Calculated properties

Task: estimate the DFT-LDA result for Hg2Rb2SnTe4 in C2/m, #12.
Answer: heat of formation -0.52 eV/atom